Calculated properties

We ran rev-vdW-DF2 on one Cu atom on free-standing monolayer 1H-TaS2 with two S vacancies, one in each face and as close as they can be (where it lands, in a periodic sheet of 46 atoms) and found that its work function on the side with the atom is 5.82 eV.
We ran rev-vdW-DF2 on SiCl-covered W(110) (A = 1.14 nm²) and found that its Φ(θ = 7.0 nm⁻²) is 5.43 eV, its average QTAIM (Bader) charge per adsorbate at 7.0 nm⁻² is -0.17 e, its Φ(θ = 8.8 nm⁻²) is 5.18 eV, its average QTAIM (Bader) charge per adsorbate at 8.8 nm⁻² is -0.13 e, its Φ(θ = 10.5 nm⁻²) is 4.94 eV and its average QTAIM (Bader) charge per adsorbate at 10.5 nm⁻² is -0.10 e.
We ran rev-vdW-DF2 on a cycloocta-1,5-diene adlayer on Pt(111) (1.69 nm² cell, cod: 1,5-cyclooctadiene) and found that its Φ(θ = 3.0 nm⁻²) is 4.54 eV and its average QTAIM (Bader) charge per adsorbate at 3.0 nm⁻² is 0.01 e.
We ran rev-vdW-DF2 on an adlayer of acac on Co/Si-terminated CoSi2(110) (1.21 nm² cell, acac: acetylacetonate) and found that its Φ(θ = 0.8 nm⁻²) is 4.60 eV, its average QTAIM (Bader) charge per adsorbate at 0.8 nm⁻² is -2.19 e, its Φ(θ = 1.6 nm⁻²) is 4.44 eV, its average QTAIM (Bader) charge per adsorbate at 1.6 nm⁻² is -2.73 e, its Φ(θ = 2.5 nm⁻²) is 3.94 eV and its average QTAIM (Bader) charge per adsorbate at 2.5 nm⁻² is -2.25 e.
When an adlayer of OH on Co/Si-terminated CoSi(100) (1.17 nm² cell) is calculated with rev-vdW-DF2, the Φ(θ = 0.9 nm⁻²) is 4.69 eV, the average QTAIM (Bader) charge per adsorbate at 0.9 nm⁻² is -0.77 e, the Φ(θ = 3.4 nm⁻²) is 4.56 eV, the average QTAIM (Bader) charge per adsorbate at 3.4 nm⁻² is -0.77 e, the Φ(θ = 5.1 nm⁻²) is 4.60 eV and the average QTAIM (Bader) charge per adsorbate at 5.1 nm⁻² is -0.77 e.
When pseudomorphic Ag on bare TaC(100) (2 monolayers) is calculated with r²SCAN+rVV10, the vacuum level relative to the Fermi level is 3.93 eV, the d_min(first layer–C_sub) is 2.25 Å, the Bader atomic charge averaged over the first layer is 0.01 e, the magnitude of the Hirshfeld spin population N↑ − N↓ per atom in the top layer is 0.00 μ_B and the d-band center of the top layer relative to the Fermi level is -4.27 eV.
We ran rev-vdW-DF2 on rhodium (111) substrate carrying an adsorbed layer of atomic bromine (A = 1.01 nm²) and found that its Φ(θ = 5.0 nm⁻²) is 4.97 eV, its average QTAIM (Bader) charge per adsorbate at 5.0 nm⁻² is -0.25 e, its Φ(θ = 6.0 nm⁻²) is 5.04 eV, its average QTAIM (Bader) charge per adsorbate at 6.0 nm⁻² is -0.25 e, its Φ(θ = 7.0 nm⁻²) is 5.29 eV and its average QTAIM (Bader) charge per adsorbate at 7.0 nm⁻² is -0.25 e.
When pseudomorphic Os on Ni(111) (2 monolayers) is calculated with r²SCAN+rVV10 (remark: the program warned about an electronic state), the vacuum level relative to the Fermi level is 5.27 eV, the d_min(first layer–Ni_sub) is 2.59 Å, the Bader atomic charge averaged over the first layer is 0.00 e, the magnitude of the Hirshfeld spin population N↑ − N↓ per atom in the top layer is 0.03 μ_B and the d-band center of the top layer relative to the Fermi level is -2.40 eV.